Computed values

| crystal | space group | theory | result |
|---|---|---|---|
| Sm4YbNi2B6 | R-3m | r2SCAN | ρ_calc 7.71 g/cc; DOS(E_F) 0.606 per eV per atom |
| BaAgCuTe2 | Pnma | r2SCAN+rVV10 | ρ_calc 6.83 g/cc; energy relative to competing phases 13 meV/atom; cohesive energy E_c 3.79 eV/atom |
| LiFeP | P4/nmm | PBE | ρ_calc 3.90 g/cc; energy relative to competing phases -46 meV/atom; cohesive energy E_c 4.01 eV/atom; DOS(E_F) 0.41 per eV per atom |
| SrBi2Te2S2 | R-3m | r2SCAN+rVV10 | ρ_calc 6.35 g/cc; energy relative to competing phases 18 meV/atom; cohesive energy E_c 3.51 eV/atom |
| olivine-type Mg2SiS4 | Pnma | r2SCAN | ρ_calc 2.43 g/cc; cohesive energy E_c 4.17 eV/atom |
| CeU2O6 | I4/mmm | r2SCAN+U | ρ_calc 9.65 g/cc; energy relative to competing phases 12 meV/atom; DOS(E_F) 0.31 per eV per atom |
| cryolite-type Na3MnF6 | - | r2SCAN+U | ρ_calc 3.19 g/cc; energy relative to competing phases -1 meV/atom |
| CsCaYCl6 | P312 | PBE | ρ_calc 2.33 g/cc; energy relative to competing phases -15 meV/atom; cohesive energy E_c 4.08 eV/atom |
| RbK3Br4 | Pm-3m | r2SCAN | ρ_calc 2.88 g/cc; energy relative to competing phases 7 meV/atom; cohesive energy E_c 3.06 eV/atom |
| Cr4Si3F24 | R-3 | r2SCAN+U+rVV10 | ρ_calc 3.67 g/cc; energy relative to competing phases 54 meV/atom |
| PCl9 | Imm2 | r2SCAN+D4 | ρ_calc 2.10 g/cc; energy relative to competing phases 1 meV/atom |
| Zr2Rh | Fd-3m | r2SCAN | ρ_calc 7.85 g/cc; energy relative to competing phases 21 meV/atom; cohesive energy E_c 6.18 eV/atom; DOS(E_F) 1.04 per eV per atom |
| CoRuF6 | R-3 | r2SCAN | ρ_calc 4.59 g/cc; cohesive energy E_c 4.13 eV/atom |
| CaCu3Rh4O12 | Im-3 | r2SCAN | ρ_calc 6.87 g/cc; energy relative to competing phases 6 meV/atom; cohesive energy E_c 4.61 eV/atom; DOS(E_F) 0.49 per eV per atom |
| YNi7Al4 | P4/mmm | r2SCAN | ρ_calc 6.68 g/cc; energy relative to competing phases 73 meV/atom; cohesive energy E_c 4.77 eV/atom; DOS(E_F) 0.55 per eV per atom |
| Si2B11O10S7 | P-3 | r2SCAN | ρ_calc 2.25 g/cc; energy relative to competing phases 27 meV/atom; cohesive energy E_c 5.87 eV/atom |